- Al1 Co1 Ir1 Ta1 (P4mm, no. 99): DFT-PBEsol bulk modulus B 243 GPa
- Cu1 Hf1 Ni1 Pt1 (Pmmm, no. 47): DFT-PBEsol bulk modulus B 198 GPa
- Cd1 P4 Si2 Zn1 (I-4, no. 82): SevenNet-l3i5 (machine-learned potential) bulk modulus B 76 GPa
- Al1 Cu2 V1 (Fm-3m, no. 225): PET-OMat-S (machine-learned potential) bulk modulus B 148 GPa
- KLiZrF6 (P312): DFT-PBEsol bulk modulus B 26 GPa
- Cd1 Cu2 Se1 Si1 Te3 (Cm, no. 8): MACE-MPA-0 (machine-learned potential) bulk modulus B 47 GPa
- Al1 Co1 Pt1 Ti1 (I-4m2, no. 119): PET-OMat-S (machine-learned potential) bulk modulus B 180 GPa
- Re1 Se1 Te3 Zr1 (P3m1, no. 156): rVV10 bulk modulus B 38 GPa
- Al3 Ga1 Ge2 Sc3 (P-62m, no. 189): PET-OMAD-S (machine-learned potential) bulk modulus B 86 GPa
- MgTi2Rh3 (P4/mmm): DFT-PBEsol bulk modulus B 163 GPa
- Nb1 Pt4 Ta3 (I4/mmm, no. 139): DFT-PBEsol bulk modulus B 268 GPa
- Cd1 Ir2 Sn2 (P-3m1, no. 164): DFT-HSE06 bulk modulus B 151 GPa
- TiRuAl2 (P-6m2): DFT-PBEsol bulk modulus B 147 GPa
- Ga7 P4 Sb3 (R3m, no. 160): PET-OMat-S (machine-learned potential) bulk modulus B 57 GPa
- Hg1 Li4 P2 (R-3m, no. 166): DFT-PBEsol bulk modulus B 35 GPa
- Ca1 Ni1 Pb1 (P4/nmm, no. 129): WC bulk modulus B 64 GPa
- Al2 As1 Ga1 In2 P4 (Imm2, no. 44): DFT-PBEsol bulk modulus B 75 GPa
- Mg3SnTe4 (R-3m): MACE-MPA-0 (machine-learned potential) bulk modulus B 40 GPa
- O7 Sb4 (P-1, no. 2): DFT-PBEsol bulk modulus B 52 GPa
- Ag2 Br6 Th1 (P-31m, no. 162): BEEF-vdW bulk modulus B 12 GPa
- Co4 Cu1 Nb1 (F-43m, no. 216): PET-OMat-S (machine-learned potential) bulk modulus B 184 GPa
- Pd2AgSb (Fm-3m): DFT-HSE06 bulk modulus B 123 GPa
- La1 Sc1 Zn2 (Fm-3m, no. 225): PET-OMAD-S (machine-learned potential) bulk modulus B 61 GPa
- Ba2 Fe1 O6 Sb1 (Fm-3m, no. 225): DFT-PBEsol (remark: not the ground state) bulk modulus B 151 GPa